Computed values

formula & symmetry & method & remark & energy of formation [eV/atom] \\
\hline
MgZn2O3 (magnesium zinc oxide) & Imm2 & GGA-PBEsol & - & -1.89 \\
Y2TiNiO6 & P21/c & r2SCAN+rVV10 & doubtful: it includes the strain energy of another functional's geometry & -3.30 \\